First-principles data

monoclinic TiAlSrNaO5 [C2] / HSE06 / theoretical energy band gap 4.18 eV